Task: estimate the HSE06 result for KCd4V3O12 (Cc).
Answer: calculated least direct gap 4.09 eV and calculated band gap with spin-orbit coupling 3.97 eV

Q: What does r2SCAN give for orthorhombic yttrium platinum phosphide (Y2Pt8P) (Amm2)?
A: The interband ε2 (3 eV) is 13 and the interband ε2 (5 eV) is 6.8.

Q: What does r2SCAN give for Hf2PdZn (P4/mmm)?
A: The interband ε2 (0.5 eV) is 45, the interband ε2 (0.75 eV) is 36, the interband ε2 (1 eV) is 37, the interband ε2 (1.25 eV) is 30, the interband ε2 (1.5 eV) is 27 and the interband ε2 (2 eV) is 20.

Q: What does r2SCAN give for orthorhombic scandium titanium silicide (ScTiSi2) (Amm2)?
A: The mean Bader charge (Sc) is 1.45 e, the mean Bader charge (Ti) is 1.24 e and the mean Bader charge (Si) is -1.34 e.

Q: What does r2SCAN give for Mg5Ir4Sn (C2/m)?
A: The mean Bader basin volume (Mg) is 5.3 Å³, the mean Bader basin volume (Ir) is 28.5 Å³ and the mean Bader basin volume (Sn) is 17.9 Å³.

Q: What does r2SCAN give for tetragonal NbCoAl2 intermetallic (P4/mmm)?
A: The nearest neighbours (Co–Al) is 2.45 Å and the nearest neighbours (Nb–Nb) is 2.87 Å.

Task: estimate the r2SCAN+rVV10 result for monoclinic potassium lithium uranium selenide (K2LiUSe4) (P2/m).
Answer: sizes of spin moments (with spin-orbit coupling, U) 1.19 μB

Q: What does r2SCAN give for tetragonal Ca4InBi intermetallic (P4/mmm)?
A: The wavelength (dip in reflectance) is 460 nm and the reflectance (dip in reflectance) is 35 %.

Q: What does r2SCAN give for Hf8Co2Pt (C2/m)?
A: The absorption of a small sphere in water (400 to 700 nm) is 13 μm²/μm³ and the absorption of a small sphere in water (700 to 1350 nm) is 4.2 μm²/μm³.

Task: estimate the r2SCAN+rVV10 shifted to the HSE06 gap result for CuUBr6 (C2).
Answer: refractive index at long wavelengths 2.18, electronic permittivity 4.74, refractive index at 589 nm 2.20, birefringence at long wavelengths 0.286, birefringence at 589 nm 0.205 and onset of direct absorption at 1 per μm 1.90 eV

Q: What does r2SCAN give for orthorhombic BaRhGa2 intermetallic (Pmmn)?
A: The field gradient Vzz (Ba) is 10.6 ×10²¹ V/m², the field gradient's asymmetry (Ba) is 0.90, the quadrupole coupling size (Ba) is 60.6 MHz, the highest NQR line (Ba) is 34.1 MHz, the field gradient Vzz (Rh) is 2.82 ×10²¹ V/m² and the field gradient's asymmetry (Rh) is 0.77.

Task: estimate the r2SCAN result for tetragonal lanthanum rhodium iridium germanide (LaRhIrGe2) (P4/nmm).
Answer: colour CIELAB (L*) 74, colour CIELAB (a*) 2, colour CIELAB (b*) 5 and colour CIELAB (C*) 6